When hexagonal Mg (0001) grown on orthorhombic SrZrO₃ (010), fit 4 is calculated with r2SCAN+rVV10 (remark: this method failed a lab check: work of separation), the work of interfacial separation is 0.853 J m⁻².

We ran r2SCAN+rVV10 on Fm-3m HoS(100) on P4/nmm WO3(001) and found that its shortest nearest-neighbour distance across the interface is 2.15 Å and its interface dipole (ID) is -3.51 eV.

When hexagonal TaB₂ (101̄2) grown on monoclinic In₂Si₂O₇ (010) is calculated with r2SCAN+rVV10, the shortest nearest-neighbour distance across the interface is 1.94 Å and the interface dipole (ID) is 0.256 eV.

When I-42m Zr3GeO8(001) on Fm-3m BaTe(100) is calculated with r2SCAN+rVV10 with HSE06 band edges, the valence band offset of the film with respect to the substrate is -3.31 eV and the conduction band offset of the film with respect to the substrate is 0.365 eV.